Computed values

1. La₃GaTe₆ in Cmc2₁: r²SCAN+rVV10 convex hull distance ΔE_hull 52 meV atom⁻¹, E_coh 4.54 eV atom⁻¹, ρ 5.81 g/cm^3, formation enthalpy with spin-orbit coupling -1.462 eV atom⁻¹
2. PtGaAl in F-43m: r2SCAN dip position in the reflection spectrum 390 nm, reflectance R(λ_dip) 20 %